crystal  symmetry  theory  result
Cs2TlFeF6  Fm-3m  r2SCAN+U  volumetric mass density 5.41 g/cm³; signed distance to the hull of all other phases (positive above) -15 meV per atom
Cd2MnO4  Pbam  r2SCAN+U  volumetric mass density 7.10 g/cm³; signed distance to the hull of all other phases (positive above) 30 meV per atom
BaMnO2  Pna2_1  r2SCAN  volumetric mass density 5.30 g/cm³; signed distance to the hull of all other phases (positive above) 89 meV per atom; cohesive energy (E_coh) 5.07 eV atom⁻¹
Co2VAl  Fm-3m  r2SCAN  volumetric mass density 6.95 g/cm³; signed distance to the hull of all other phases (positive above) -81 meV per atom; cohesive energy (E_coh) 4.87 eV atom⁻¹; total density of states (TDOS) at EF 0.28 per eV per atom